Simulation summary

Task: estimate the PET-OMat-S (machine-learned potential) result for the (10-10) face of MnCo [P-3m1] (d_slab = 10.6 Å).
Answer: surface energy per unit area 2.51 J/m^2

Task: estimate the LDA result for the (001) surface of ZrTiAg [P4/nmm] (9.3 Å film) (remark: doubtful: it includes the strain energy of another functional's geometry).
Answer: surface energy per unit area 1.81 J/m^2

Q: What does mBEEF give for the (100) surface of ZrNbSb [Pnma] (3.7 Å film) (remark: doubtful: it includes the strain energy of another functional's geometry)?
A: The surface energy per unit area is 1.91 J/m^2.

Q: What does LDA give for the (100) face of TiRh2Al [I4/mmm] (d_slab = 8.2 Å) (remark: doubtful: it includes the strain energy of another functional's geometry)?
A: The surface energy per unit area is 2.53 J/m^2.

Task: estimate the LDA result for the (100) face of Sr2Sb [I4/mmm] (d_slab = 7.4 Å) (remark: doubtful: it includes the strain energy of another functional's geometry).
Answer: surface energy per unit area 0.62 J/m^2

Q: What does HSE06 give for the (001) face of SrZrO3 [C2/c] (d_slab = 11.1 Å)?
A: The surface energy per unit area is 0.98 J/m^2.

Task: estimate the PBEsol result for the (10-10) face of YRhIn [P-62m] (d_slab = 12.8 Å).
Answer: surface energy per unit area 1.41 J/m^2

Q: What does SevenNet-l3i5 (machine-learned potential) give for the (001) surface of NbPt8 [I4/mmm] (5.9 Å film)?
A: The surface energy per unit area is 1.73 J/m^2.

Q: What does r2SCAN give for the (010) face of CoAsS [Pmn21] (d_slab = 9.1 Å)?
A: The surface energy per unit area is 1.88 J/m^2.

Task: estimate the MS-B86bl result for the (10-11) face of Au3SnBi3 [R-3] (d_slab = 13.6 Å) (remark: doubtful: it includes the strain energy of another functional's geometry).
Answer: surface energy per unit area 0.27 J/m^2

Task: estimate the HSE06 result for the (010) face of double perovskite MgLa2PtO6 (d_slab = 8.5 Å).
Answer: surface energy per unit area 1.53 J/m^2

Q: What does HSE06 give for the (001) face of Hf2CN [I41/amd] (d_slab = 9.1 Å) (remark: doubtful: it includes the strain energy of another functional's geometry)?
A: The surface energy per unit area is 1.69 J/m^2.